First-principles data

r2SCAN meta-GGA run on β-Ga₂O₃, C interstitial, q = +4 finished: minimum carbon–oxygen separation r_min = 1.25 Å, radial force constant of the shortest C–O pair = 46.2 eV/Å², distance from C to each of its 2nd to 3rd closest O neighbors = 1.32 Å, C–O stretching force constant for the 2nd to 3rd nearest O atoms = 26.7 eV/Å²